DFT results

According to r2SCAN, AsO$_{9}$V$_{3}$ (space group Cc) has an electrons per atom (filled shells, O 2p) of 4.7 and a band centre from the valence band top (filled shells, O 2p) of -2.59 eV.
According to r2SCAN, Pt2AuB (space group R3m) has an electrons per atom (filled shells, Pt 5d) of 8.9, a band centre from the Fermi level (filled shells, Pt 5d) of -3.88 eV, an electrons per atom (filled shells, Au 5d) of 9.7, a band centre from the Fermi level (filled shells, Au 5d) of -3.99 eV, an electrons per atom (filled shells, B 2p) of 2.5 and a band centre from the Fermi level (filled shells, B 2p) of -5.85 eV.
According to r2SCAN, AsBa$_{2}$Co$_{4}$Ge$_{3}$ (space group Amm2) has an electrons per atom (filled shells, Ge 4p) of 3.4, a band centre from the Fermi level (filled shells, Ge 4p) of -2.90 eV, an electrons per atom (filled shells, As 4s) of 1.7, a band centre from the Fermi level (filled shells, As 4s) of -11.67 eV, an electrons per atom (filled shells, As 4p) of 4.1 and a band centre from the Fermi level (filled shells, As 4p) of -3.86 eV.
At the r2SCAN+rVV10 level, AuCuP$_{2}$Rb$_{4}$ (space group C2/m) shows an electrons per atom (filled shells, P 3p) of 4.6 and a band centre from the valence band top (filled shells, P 3p) of -1.71 eV.
At the r2SCAN+U level, La3WO7 (space group P21/m) shows an electrons per atom (filled shells, O 2p) of 4.8 and a band centre from the valence band top (filled shells, O 2p) of -3.81 eV.
At the r2SCAN+rVV10 level, Zr5Bi4 (space group I4/m) shows an electrons per atom (filled shells, Zr 4d) of 3.1, a band centre from the Fermi level (filled shells, Zr 4d) of -1.58 eV, an electrons per atom (filled shells, Bi 6s) of 1.7, a band centre from the Fermi level (filled shells, Bi 6s) of -10.94 eV, an electrons per atom (filled shells, Bi 6p) of 3.5 and a band centre from the Fermi level (filled shells, Bi 6p) of -2.57 eV.
At the r2SCAN level, As$_{2}$LaZn$_{2}$ (space group P-3m1) shows an electrons per atom (filled shells, As 4s) of 1.6, a band centre from the Fermi level (filled shells, As 4s) of -11.90 eV, an electrons per atom (filled shells, As 4p) of 4.3 and a band centre from the Fermi level (filled shells, As 4p) of -3.78 eV.
At the r2SCAN level, La$_{2}$MgO$_{6}$Rh (space group P2$_{1}$/c) shows an electrons per atom (filled shells, O 2p) of 4.9 and a band centre from the valence band top (filled shells, O 2p) of -3.13 eV.